Within DFT-HSE06, Ta2IrCo3Ni2 in Cmmm is found to have a DOS within ~0.2 eV of EF of 0.263 states/eV per atom, a DOS spin polarization near EF of 17.27 % and a maximum local spin moment of 1.313 μ_B. Ca6Mg2CN in P4/mmm (at 2 GPa) was studied in BLYP, where its DOS within ~0.2 eV of EF equals 0.922 states/eV per atom. Within DFT-HSE06, PbZn3Sn4Se2Te6 in Pm is found to have a computed minimum direct band gap of 0.807 eV. Within rev-vdW-DF2, W2Ru3Ni in Cm (+2.4% biaxial strain in the (100) plane) is found to have a DOS within ~0.2 eV of EF of 1.105 states/eV per atom. Within CHGNet 0.3.0 (machine-learned potential), cadmium tin sulfide (CdSnS) in P3m1 (-1.2% equibiaxial strain in (0001)) is found to have a volume per atom of 24.2 Å³ per atom. Rh3Co13 in Cmm2 was studied in DFT-PBEsol, where its DOS within ~0.4 eV of EF equals 1.149 states/eV per atom, its DOS spin polarization near EF equals -23.78 % and its maximum local spin moment equals 1.670 μ_B. Co8Ag in I4/mmm was studied in MACE-MPA-0 (machine-learned potential), where its second-order elastic constant C44 equals 114.0 GPa, its Poisson's ratio (Hill) equals 0.291, its polycrystalline longitudinal elastic wave velocity vl equals 5.536 km s⁻¹, its vt (polycrystal) equals 3.004 km s⁻¹ and its θD from the mean sound velocity equals 439.0 K. niobium titanium carbide (Nb4TiC3) in P6_3/mmc (under 16 GPa) was studied in WC, where its DOS within ~0.4 eV of EF equals 0.654 states/eV per atom. strontium rhodium arsenide (SrRhAs) in P2_13 was studied in rMS-RPBEl, where its DOS within ~0.4 eV of EF equals 0.323 states/eV per atom. Within rigid-ion Morse (force field), lithium magnesium iron oxide (LiMgFeO3) in Imm2 (uniaxially strained by +0.75% along [001]) is found to have a volume per atom of 8.8 Å³ per atom. Within DFT-PBEsol, Al2SeS in P2/m is found to have a bulk modulus B0 of 30 GPa. Within rMS-RPBEl, the Nb-Cr-Sn compound Nb6Cr2Sn in Imm2 (+3% equibiaxial strain in (001)) is found to have a R(589 nm) of 60.41 %, an index of refraction at 589 nm of 3.658, an extinction coefficient k at 589 nm of 3.906, an index of refraction at 193 nm of 1.019 and an extinction coefficient k at 193 nm of 2.668. Within DFT-r2SCAN, Hg2Mg3S4Se in R3m is found to have a volume per atom of 24.7 Å³ per atom. Within PET-MAD-S 1.6 (machine-learned potential), the Hf-Zn-Al-Ga compound HfZn3AlGa2 in C2/c is found to have a bulk modulus B0 of 86 GPa. the Fe-Pd-Ni compound Fe4Pd3Ni in I4/mmm (+1.6% equibiaxial strain in (001)) was studied in MGGAC, where its net spin moment equals 1.76 μ_B/atom. BiSc8SbTe6 in Fmm2 (+2% axial strain along [010] at fixed cross-section) was studied in DFT-PBEsol, where its DOS within ~0.4 eV of EF equals 0.702 states/eV per atom, its strain-induced change in total energy equals 3.500 meV/atom and its axial stress under uniaxial loading (tensile positive) equals 2.100 GPa.